{"compound": "Li2SnPb3Cl10 (lithium tin lead chloride)", "space_group": "P1, #1", "method": "GGA-PBEsol", "remark": "doubtful: the cell and its end members may not have kept one structure", "mixing enthalpy with respect to P1 LiSn2Cl5 and P1 LiPb2Cl5 [meV atom⁻¹]": 0.634}